DFT results

formula	method	remark	harmonic free energy of adsorption at 10 Pa (200 °C) [eV]	harmonic free energy of adsorption at 10 Pa (300 °C) [eV]	harmonic free energy of adsorption at 10 Pa (400 °C) [eV]
Al(N(CH3)2)2Cl adsorbed on Al/Cu-terminated θ-CuAl2(101)	rev-vdW-DF2	this method missed its lab check on binding energies	-0.90	-0.59	-0.28